Formula	Space group	Functional	Result
TlRbC4O4	C2/m, no. 12	r²SCAN	D_calc 3.79 g cm⁻³; cohesive energy (E_coh) 5.30 eV/atom
Li4BaBi2Te	P4/mmm	r2SCAN+rVV10	D_calc 5.57 g cm⁻³; E_compound − E_competing phases 16 meV/atom; cohesive energy (E_coh) 2.97 eV/atom